When YInO2S [P4mm] is calculated with SevenNet-l3i5+D3(BJ) (machine-learned potential), the lowest Γ-point phonon frequency excluding acoustic modes (imaginary reported as negative) is 103.4 cm-1.
We ran HSE on Mo3Ir [Pm-3n] (under uniaxial strain of +2% in the [111] direction) and found that its lowest Γ-point phonon frequency excluding acoustic modes (imaginary reported as negative) is 67.47 cm-1.
We ran HISS on La5ScIn2N2 [I4/mmm] and found that its lowest Γ-point phonon frequency excluding acoustic modes (imaginary reported as negative) is 43.04 cm-1.
We ran SevenNet-0 (machine-learned potential) on HfTiNi6 [Cmmm] and found that its lowest Γ-point phonon frequency excluding acoustic modes (imaginary reported as negative) is 89.84 cm-1.
We ran GGA-PBEsol on Au2CuSiTe4 [I-4] and found that its lowest Γ-point phonon frequency excluding acoustic modes (imaginary reported as negative) is 30.83 cm-1.
We ran HSE on KCaBr3 [Cmcm] (-0.75% (001) biaxial strain) and found that its lowest Γ-point phonon frequency excluding acoustic modes (imaginary reported as negative) is 37.90 cm-1.
We ran GGA-PBEsol on W3RuN4 [P-3m1] and found that its lowest Γ-point phonon frequency excluding acoustic modes (imaginary reported as negative) is 32.42 cm-1.
We ran r²SCAN on rhombohedral perovskite KNbO3 (under uniaxial strain of +1.5% in the [11-20] direction) and found that its lowest Γ-point phonon frequency excluding acoustic modes (imaginary reported as negative) is 73.93 cm-1, its mean phonon thermal conductivity κph at a temperature of 300 K is 8.380 W/(m K), its κL (⊥ c, 300 K) is 8.501 W/(m K), its lattice contribution to the c-axis thermal conductivity at 300 K is 8.138 W/(m K) and its average lattice thermal conductivity of the isotopically pure crystal at 300 K is 8.427 W/(m K). When unstrained KNbO3 (orthorhombic, Amm2) is measured, the thermal conductivity is 4 W/(m K).
We ran r²SCAN on InAl2P3 [I-4m2] (at 8 GPa) and found that its lowest Γ-point phonon frequency excluding acoustic modes (imaginary reported as negative) is 81.53 cm-1, its mean phonon thermal conductivity κph at a temperature of 300 K is 32.45 W/(m K), its κL (⊥ c, 300 K) is 38.39 W/(m K) and its average lattice thermal conductivity of the isotopically pure crystal at 300 K is 32.52 W/(m K).
We ran vdW-DF-C09 on MgAs2O6 [P-31m] and found that its lowest Γ-point phonon frequency excluding acoustic modes (imaginary reported as negative) is 165.8 cm-1.
When InGa3P3Sb [R3m] is calculated with r²SCAN, the lowest Γ-point phonon frequency excluding acoustic modes (imaginary reported as negative) is 45.71 cm-1.
When HfNCl [R-3m] is calculated with GGA-PBEsol, the lowest Γ-point phonon frequency excluding acoustic modes (imaginary reported as negative) is 105.0 cm-1.